Calculated properties

DFT (PBE) gives Ga₇P₄Sb₃ (Cm, No. 8) (Cm ordered phase, 33% dissimilar pairs) an E − E(Cm order, 52% unlike pairs) of 0.959 meV/atom.